We ran SCAN+rVV10 on Ni$_2$Ge (P-62m) and found that its electronic DOS in a window of about ±0.4 eV centered on the Fermi energy is 0.432 states/eV per atom. When a neutral Al-on-Mg antisite (10-fold site) in BaMg8Al4 (I4/mmm) (52-atom cell) is calculated with hybrid DFT (HSE06), the electronic DOS in a window of about ±0.4 eV centered on the Fermi energy is 0.339 states/eV per atom. When the point defect Au$_{\mathrm{Ag}}$ (site 2 of 3) in Co$_3$Ag$_3$Cu (R3m) (8.33% Au) is calculated with SOGGA11, the electronic DOS in a window of about ±0.4 eV centered on the Fermi energy is 0.853 states/eV per atom, the spin polarisation near the Fermi level is -58.80 %, the net μ$_{spin}$ per cell is 19.63 μB and the largest local spin magnetic moment μ$_{spin}$ is 1.682 μB. When Ti substituting for Sc in ScZr3Co8 (R3m) (1 in 4) is calculated with HSEsol, the electronic DOS in a window of about ±0.4 eV centered on the Fermi energy is 0.764 states/eV per atom. When NbW$_6$ (C2/m) is calculated with DFT-PBEsol, the electronic DOS in a window of about ±0.4 eV centered on the Fermi energy is 0.414 states/eV per atom. We ran hybrid DFT (HSE06) on SrPd$_2$Al (P6$_3$/mmc) and found that its electronic DOS in a window of about ±0.4 eV centered on the Fermi energy is 0.346 states/eV per atom. We ran DFT-PBEsol on a neutral Mo vacancy (site 3 of 3) in Mo3Co2PtAl2 (Pm) (32-atom cell) and found that its electronic DOS in a window of about ±0.4 eV centered on the Fermi energy is 0.946 states/eV per atom, its spin polarisation near the Fermi level is -2.16 %, its net μ$_{spin}$ per cell is 1.12 μB and its largest local spin magnetic moment μ$_{spin}$ is 0.347 μB. We ran rev-vdW-DF2 on Y3Pd3Ag2 (P63/mcm) and found that its electronic DOS in a window of about ±0.4 eV centered on the Fermi energy is 0.615 states/eV per atom.